Formula & Symmetry & Case & Method & Remark & ΔEf [eV/atom] & experimental value \\
\hline
magnesium iron rhodium oxide (Mg₃FeRh₈O₁₆) & Cm & - & PBE+U & - & -1.58 & - \\
magnesium zinc oxide (Mg₃ZnO₄) & C2/c & - & DFT-LDA & - & -2.81 & - \\
MgSnN2 & P3m1 & - & PBE+D3 & doubtful: it includes the strain energy of another functional's geometry & -0.34 & - \\
NaLiLa2Ti4O12 & P1 & - & r2SCAN meta-GGA & doubtful: it includes the strain energy of another functional's geometry & -3.30 & - \\
MgBaF₂Cl₂ & R3̄m & - & GGA-PBE & - & -2.46 & - \\
iron cobalt cadmium carbide (Fe₃Co₃Cd₂C₂) & P4mm & - & PET-OMat-S (machine-learned potential) & - & 0.11 & - \\
Sn₃GeS₈ & P2/m & - & DFT-LDA & - & -0.45 & - \\
ScLuAl2S6 & P21/c & - & GGA-PBEsol & - & -1.42 & - \\
indium telluride (InTe) & F4̄3m & - & DFT-LDA & - & -0.01 & InTe (I4/mcm): formation enthalpy -17.2 kcal/mol (298 K) \\
4H-SiC & P63mc & started as P63mc & GGA-PBEsol & - & -0.27 & formation enthalpy -66.6 kJ/mol (4H) \\
lithium niobium sulfide (LiNbS₂) & P3̄m1 & - & DFT-LDA & doubtful: it includes the strain energy of another functional's geometry & -1.22 & - \\
intermetallic RuCoCdAl & P4mm & - & TPSS & doubtful: it includes the strain energy of another functional's geometry & -0.06 & - \\
Ta2NiS5 & - & sheet & GGA-PBEsol & - & -0.99 & - \\
PtNi2GeSi2 & Pmm2 & - & PET-OMat-S (machine-learned potential) & - & -0.35 & - \\
sodium indium oxide (NaInO) & F4̄3m & - & r2SCAN+D3(BJ) & doubtful: it includes the strain energy of another functional's geometry & -0.70 & - \\
tantalum niobium silicide (Ta₂NbSi₆) & C222 & - & GGA-PBE & - & -0.51 & - \\
barium palladium antimonide (BaPd₂Sb₂) & P4/mmm & - & rev-vdW-DF2 & - & -0.55 & - \\
intermetallic Mo₆Al₇ & R3̄m & - & SevenNet-0 (machine-learned potential) & - & -0.18 & - \\
barium zirconium titanium oxide (Ba₂ZrTiO₆) & P4/mmm & - & SevenNet-l3i5 (machine-learned potential) & - & -3.14 & - \\
SnCs₂GeCl₆ & P4/mmm & - & PET-MAD-S 1.6 (machine-learned potential) & - & -1.58 & - \\
SnSiO₄ & C2 & - & RPBE & doubtful: it includes the strain energy of another functional's geometry & -1.92 & - \\
intermetallic La₅Sn₃ & P6₃/mcm & - & revPBE & - & -0.69 & - \\
Cr2GeO4F2 & Pnma & - & vdW-DF-C09 & not the ground state; doubtful: it includes the strain energy of another functional's geometry & -2.15 & - \\
Ge2SbBiTe5 & P3m1 & - & GGA-PBE & doubtful: it includes the strain energy of another functional's geometry & -0.15 & - \\